Simulation summary

According to r2SCAN meta-GGA, a triclinic Mg$_{4}$Zr$_{13}$O$_{30}$(120) slab in P1 has a surface energy of 1.08 J/m². According to DFT-LDA, an orthorhombic Sn$_{2}$SbAs$_{3}$(011) slab in Immm has a surface energy of 0.59 J/m². At the r2SCAN meta-GGA level, an orthorhombic Cu$_{2}$MgSiSe$_{4}$(010) slab in Pmn2$_{1}$ shows a surface energy of 0.21 J/m². According to r2SCAN meta-GGA, the (310) surface of Rb4K4Pt in I4/m (remark: perhaps lowered by a distortion) has a surface energy of 0.10 J/m². According to r2SCAN meta-GGA, a tetragonal Ti$_{2}$Ru$_{4}$BeSi(101) slab in I4$_{1}$/amd has a surface energy of 2.57 J/m². At the r2SCAN+U level, the (110) surface of GeV2O4 in Fd-3m shows a surface energy of 1.02 J/m². According to r2SCAN meta-GGA, an orthorhombic CaGaC$_{3}$(010) slab in Pmmm (remark: perhaps lowered by a distortion) has a surface energy of 0.68 J/m². According to r2SCAN meta-GGA, the (10-10) surface of CrRh3 in P63/mmc has a surface energy of 2.38 J/m². At the r2SCAN meta-GGA level, a trigonal Pt$_{2}$Ga$_{2}$Al(11$\bar{2}$0) slab in P$\bar{3}$m1 shows a surface energy of 1.25 J/m². According to r2SCAN meta-GGA, the (01-11) surface of SrCdZnSb2 in P3m1 has a surface energy of 0.30 J/m². According to r2SCAN+rVV10, the (011) surface of Cs6Ta5ReOCl2F32 in P1 has a surface energy of 0.19 J/m². At the r2SCAN meta-GGA level, a tetragonal AgAlSi$_{2}$As$_{4}$(101) slab in I$\bar{4}$2m shows a surface energy of 0.64 J/m². According to r2SCAN+rVV10, the (103) surface of Ba2SnSbO6 in I4/mmm has a surface energy of 1.12 J/m². At the r2SCAN meta-GGA level, a monoclinic B$_{3}$O$_{2}$F$_{5}$(104) slab in P2$_{1}$ shows a surface energy of 0.08 J/m². According to DFT (PBEsol), a cubic VWTc$_{2}$(221) slab in Fm$\bar{3}$m has a surface energy of 3.37 J/m². At the r2SCAN+rVV10 level, a monoclinic Lu$_{2}$HfS$_{5}$(100) slab in C2/m shows a surface energy of 0.39 J/m². At the r2SCAN meta-GGA level, a cubic Sr$_{2}$C$_{3}$(110) slab in I$\bar{4}$3d shows a surface energy of 0.65 J/m². At the r2SCAN+rVV10 level, a cubic CF$_{4}$(310) slab in I$\bar{4}$3m shows a surface energy of 0.06 J/m². According to DFT (PBEsol), a monoclinic TaNiB$_{2}$(310) slab in C2/m (no spin) has a surface energy of 3.22 J/m². According to r2SCAN meta-GGA, a tetragonal HgGaAlGeAs$_{4}$(102) slab in I$\bar{4}$ has a surface energy of 0.63 J/m². At the r2SCAN meta-GGA level, a monoclinic CdAlSiAs$_{3}$(100) slab in P2$_{1}$ shows a surface energy of 0.55 J/m². At the r2SCAN meta-GGA level, an orthorhombic TlCo$_{2}$Te$_{2}$(010) slab in Cmmm shows a surface energy of 0.20 J/m². According to r2SCAN meta-GGA, an orthorhombic CoZn(100) slab in C222$_{1}$ has a surface energy of 1.77 J/m². According to r2SCAN meta-GGA, a hexagonal Zr$_{3}$RhIr$_{2}$In$_{3}$(30$\bar{3}$2) slab in P$\bar{6}$2m has a surface energy of 1.63 J/m².